We ran B2GP-PLYP-D3(BJ)//ωB97X-D3(BJ) on the gas-phase dissociative ionization e⁻ + TiCp(NMe2) → TiCp + NMe2⁺ + 2 e⁻ (remark: not checked against measurements; a ground state's spin is unsure; the ion is taken intact, though it has a lower isomer) and found that its reaction threshold energy from thermochemistry at 0 K is 12.51 eV.
We ran PBE0-D3(BJ)//ωB97X-D3(BJ) on the gas-phase EI fragmentation SiFClBr + e⁻ → [SiClBr]⁺ + F + 2e⁻ (remark: not checked against measurements) and found that its reaction threshold energy from thermochemistry at 0 K is 13.91 eV.
We ran PBE0-D3(BJ)//ωB97X-D3(BJ) on the polar dissociation of an isolated GaFI2 molecule to GaFI⁺ and I⁻ by electron impact (remark: not checked against measurements) and found that its reaction threshold energy from thermochemistry at 0 K is 8.02 eV.
We ran PBE0-D3(BJ)//ωB97X-D3(BJ) on the gas-phase dissociative ionization e⁻ + Si(NMe2)3(OH) → Si(NMe2)2(OH)⁺ + NMe2 + 2 e⁻ (remark: not checked against measurements) and found that its reaction threshold energy from thermochemistry at 0 K is 9.53 eV.